According to HSE06 on r2SCAN geometries, the O atom (of those within 4 Å) whose 1s level changes most at an O vacancy (charge 0) in amorphous In-Ga-O with In:Ga = 3:1 (remark: such values missed their lab check; a learned potential made the glass; some sites may ionize in a larger cell; some sites aren't minima in HSE06; some sites include a lasting rearrangement of the glass) has an absolute value of C_Q(¹⁷O), averaged over 28 sites of 4.03 MHz, a smallest absolute ¹⁷O quadrupole coupling constant C_Q among 28 sites of 1.28 MHz, a maximum absolute nuclear quadrupole coupling constant C_Q of oxygen-17 among 28 sites of 7.11 MHz, a 1σ variation over 28 sites in the unsigned ¹⁷O NMR quadrupolar coupling C_Q of 1.75 MHz, a site-averaged magnitude of C_Q for ¹⁷O coordinated to 2 In and 1 Ga (10 sites) of 5.29 MHz and a site-averaged magnitude of C_Q for ¹⁷O coordinated to 2 In and 2 Ga (3 sites) of 2.47 MHz.

At the transition-state theory with Eckart tunneling on r2SCAN-D4//ωB97X-D3(BJ) level, the oxidative addition Pt(CH2CHCH2)2(g) + GeH4(g) → PtH(CH2CHCH2)2(GeH3)(g) (remark: the same calculation in ωB97M-V missed its lab check on rates; may be far slower at low pressure) shows a log10 of the bimolecular rate constant in cm³/(molecule·s) at 100 °C (high-pressure limit) of -17.8, a log10 of the bimolecular rate constant in cm³/(molecule·s) at 200 °C (high-pressure limit) of -16.8, a log10 of the bimolecular rate constant in cm³/(molecule·s) at 300 °C (high-pressure limit) of -16.1 and a log10 of the bimolecular rate constant in cm³/(molecule·s) at 400 °C (high-pressure limit) of -15.6.

According to r2SCAN+rVV10, rock-salt MgO:Al,Li with 2 Al_Mg and 2 Li_Mg in 16 formula units (lowest arrangement found, stress-free, space group P4/mmm, pseudocubic axes a ≤ b ≤ c) (remark: this method missed its lab check) has an a-axis soft-mode frequency of 192 cm-1, a soft-mode wavenumber along b of 224 cm-1, a soft TO mode frequency for E ∥ c of 224 cm-1, a soft-mode share of the a-axis lattice permittivity of 0.61, a fractional soft-mode contribution to ε_ion along b of 0.29 and a ratio of the soft-mode dielectric strength to the ionic permittivity along c of 0.29.

According to ωB97X-D3(BJ), the transition state of the gas-phase reaction Ru(C2H5)Cp(CO)2 + SiCl(OSiH3)3 → Ru(C2H5)Cl(CO)2 + Si(OSiH3)3(cyclo[CHCHCHCHCH]) (singlet path; second reactant: a molecular model of a chloride; surface modeled: silica) has a magnitude of the imaginary wavenumber of 66 cm-1 and a Hirshfeld group charge Q of the atoms originating from the first reactant of 0.52 e.

At the r2SCAN level, Pb on Ta's site in ferroelectric LiTaO3 (R3c) shows a Bader charge on Pb for defect charge state q = +3 of 2.22 e, a Bader charge on Pb for defect charge state q = -1 of 2.25 e and a Bader charge on Pb for defect charge state q = -3 of 1.45 e.

At the r2SCAN level, an extra Al atom in amorphous La2Hf2O7 (charge +1, mean over cells) (remark: a learned potential made the glass; charge or spin leaves the guest in some cells) shows a Bader charge on the aluminum (Al) atom at the migration transition state of 1.69 e, a net spin moment at the transition state of migration of 0.0 μ_B, a nearest-neighbor distance of Al at the transition state of migration of 1.71 Å and an E_strain of the glass (transition state of migration) of 5.13 eV.

According to r2SCAN+rVV10, a gain peak (mostly the antisymmetric stretch of H bonded to two Si) in the infrared difference spectrum (after less before, reacting groups only, field normal to the surface, 20 cm-1 line width) of the step H* + H* → H2(g) (with both atoms from the first of two neighbouring top atoms that aren't dimerised (SiH-H and SiH-H); each site atom also has an outer H) on Si(001)-2x1 with a chemisorbed H layer (2.4 nm² cell) (remark: not checked against measurements; the product may have lower forms) has an IR intensity gained per cell (single-line equivalent at equal height) of 7.1 km/mol.

At the harmonic transition-state theory on optB88-vdW//rev-vdW-DF2 level, the reaction Hf(CH3O)(MeCp)2(CH3)(NH3)* → Hf(CH3O)(MeCp)2(CH3)* + NH3* on Hf/N-terminated HfN(100) (remark: the same calculation in rev-vdW-DF2 missed its lab check on barriers; the barrier may be far too high, as the path may not begin at the reactant's lowest pose; only an estimate, as no saddle converged) shows a decadic logarithm of the forward rate coefficient in s⁻¹ at 200 °C of 0.3, a decadic logarithm of the forward rate coefficient in s⁻¹ at 300 °C of 2.7, a decadic logarithm of the forward rate coefficient in s⁻¹ at 400 °C of 4.3 and a log10 k_b (s⁻¹ per site, unit coverages) at 300 °C of 1.4.

According to r2SCAN+rVV10, the band of the W-O stretch of O bonded to C and W (mixed with the symmetric W-C stretch of C bonded to Mo, O and three W; 2 modes per cell) at the reacting site after the step Mo(CO)6 → Mo(CO)5* + CO* on W(110) with no preadsorbed species (1.1 nm² cell) (remark: such values missed their lab check in r2SCAN+rVV10; the product may have lower forms) has a lowest harmonic frequency in the band of 344 cm-1 and a highest harmonic normal-mode frequency within the band of 372 cm-1.

According to r2SCAN on r2SCAN+rVV10 geometries, a C atom (bonded to 2 O and C) of intact adsorbed tBuCOOH on hydroxylated monoclinic ZrO2(-111), with 4.5 bridging OH per nm² (coverage 0.75 per nm²) (remark: at best metastable, as a reacted form is lower) has a Q_Bader of C (ground state) of 1.60 e.

At the HSE06 level, a cadmium dopant on a hafnium site in ordered Hf0.5Zr0.5O2 (P21, #4) (an ordered alloy) shows a minimum Cd–O interatomic distance in charge state 0 of 2.12 Å, a magnitude of the Cd displacement from its lattice site for defect charge 0 of 0.10 Å, a minimum Cd–O interatomic distance in charge state -2 of 2.14 Å and a magnitude of the Cd displacement from its lattice site for defect charge -2 of 0.08 Å.

At the HSE06 ΔSCF on r2SCAN geometries level, the O atom (of those within 4 Å) whose 1s level changes most at interstitial H (charge -1) in amorphous Ga-Zn-O with Ga:Zn = 2:1 (remark: not checked against measurements; a learned potential made the glass; without the cell's charged background, about 0.2 eV higher per unit of positive charge; some sites include a lasting rearrangement of the glass; most sites probably have a lower form) shows a site-averaged oxygen 1s core-electron binding energy shift (ΔCEBE) for the 4 sites bonded to 1 gallium and 2 zinc atoms, relative to the oxygen mean in the defect-free film of -0.76 eV.